{"formula": "(11-20)-oriented AlBNP surface", "sg": "P3m1, #156", "case": "d_slab = 4.7 Å", "xc": "WC", "electron affinity [eV]": 4.03}
{"formula": "rhombohedral Bi2Te3", "sg": "R-3m", "case": "sheet, 1 layer", "experiment": "Bi2Te3 (R-3m): electron affinity 5.2 eV", "xc": "r2SCAN+D3(BJ)", "electron affinity [eV]": 4.30}